Computed values

Crystal; Space group; Theory; Remark; Electron band mass [m₀]
Cs3KRb2Au3F3; Cm; MS-B86bl; -; 0.54
AgAuZnSiSe4; I-4; HISS+SOC; -; 0.14
SrCaHf2N4; P4mm; PBEsol; doubtful; 0.30
orthorhombic gallium niobate (GaNbO4); No. 63; vdW-DF-C09; doubtful; 0.82